Calculated properties

Crystal	Symmetry	Functional	Remark	Energy of mixing from HfCl4 and ZrCl4 in the P2/c structure [meV/atom]
Cl8HfZr	P2	vdW-DF-C09	doubtful: it includes the strain energy of another functional's geometry	-0.173